Computed values

Fe3Pt2Ni3 in P-4m2, #115 / EAM (force field) / bulk modulus B: 183 GPa
HfCdMg2 in P4/mmm, #123 / PET-MAD-S 1.6 (machine-learned potential) / formation energy per atom: 0.04 eV/atom
AgAlSe2O8 in C2/m, #12, at 2 GPa / hybrid DFT (HSE06) / mean atomic volume: 12.8 Å³/atom
ScTa2Ga4 in I4/mmm, #139 / DFT (PBEsol) / mean atomic volume: 16.8 Å³/atom